First-principles data

RuCo7 (space group P4/mmm) / PBEsol / density of states within about 0.2 eV of the Fermi level: 1.438 states/eV per atom / spin polarisation near the Fermi level: -27.37 % / largest spin moment on one atom: 1.699 μB
ferroelectric LiNbO3 (space group R3c), +2.4% uniaxial strain along [11-20] / PBE / energy relative to the unstrained cell: 2.763 meV/atom / uniaxial stress, positive in tension: 3.340 GPa
AgCu2Sn (space group Pmm2) / r2SCAN / density of states within about 0.2 eV of the Fermi level: 0.266 states/eV per atom
Zn4Te3S (space group P-43m) / Stillinger-Weber (force field) / volume: 26.1 Å³ per atom
Hf3Mo3C4Si2 (space group P-3m1), at the lattice parameters of Ti3Mo3C4Si2 / r²SCAN+rVV10 / calculated band gap: 0.00 eV
TiSiO4 (space group I-4) / PW91 (remark: doubtful) / hole mass (harmonic mean over directions): 1.676 m_e
Au2AgSn (space group Amm2) / r2SCAN / density of states within about 0.2 eV of the Fermi level: 0.261 states/eV per atom
MgCdZn3S5 (space group R3m) / MACE-MPA-0+D3(BJ) (machine-learned potential) (remark: without LO-TO splitting) / highest zone-center phonon: 381 cm⁻¹